{"formula": "wz-CoO(0001) with 5.7 bridging OH nm⁻², as a model of the native oxide on cobalt", "case": "bis(acetylacetonato)dicarbonylruthenium adsorbed, A = 1.40 nm², P = 10 Pa", "xc": "transition-state theory on r2SCAN+rVV10", "remark": "not checked against measurements; a lower, reacted state exists", "log10 of the equilibrium fractional coverage by the intact molecule at 250 °C, ignoring reactions": -5.5}
{"formula": "bare TiN(100) surface", "case": "tris(methylcyclopentadienyl)yttrium adsorbed on a full inhibitor layer of butanethiol (bound by BuSH → C4H9S* + ½ H2; 5.6 per nm²), A = 1.78 nm², P = 10 Pa", "xc": "transition-state theory on r2SCAN+rVV10", "remark": "not checked against measurements; its electronic state is in doubt; the reference layer relaxed to a lower form; with estimated vibrations", "log10 of the equilibrium fractional coverage by the intact molecule at 250 °C, ignoring reactions": -9.7}